Simulation summary

[PBEsol] FePd2Cu, (100)-oriented film, ~8 Å thick ({110} of the parent tetragonal lattice): density of states within about 0.2 eV of the Fermi level = 0.820 states/eV per atom, spin polarisation near the Fermi level = -62.00 %, largest spin moment on one atom = 3.306 μB
[WC] Ti3AlO(110) slab (Cmcm), 11.6 Å thick film: density of states within about 0.2 eV of the Fermi level = 0.849 states/eV per atom